Calculated properties

Formula, Case, Method, Remark, EA [eV]
AlN, "two-dimensional crystal, -1.6% biaxial strain in its plane", rev-vdW-DF2, -, 2.62
HfZrSe2Te2, "two-dimensional crystal, +2.4% biaxial strain in its plane", PBE, -, 4.80
SnGeSSe, "sheet, +2% biaxial strain in its plane", LDA, doubtful, 4.03
InCr3O4Cl4, "two-dimensional crystal, +0.75% biaxial strain in its plane", PBEsol, doubtful, 4.65
BiSbSeTe2, two-dimensional crystal, LDA, doubtful, 4.42
Ti2Se3S, "sheet, +1.5% biaxial strain in its plane", r2SCAN, -, 5.71
VSSe, two-dimensional crystal, r2SCAN, -, 5.44
SnSSe, "two-dimensional crystal, +1.5% uniaxial strain in its plane, at right angles to a shortest lattice vector, other dimensions held", PBE, doubtful, 5.50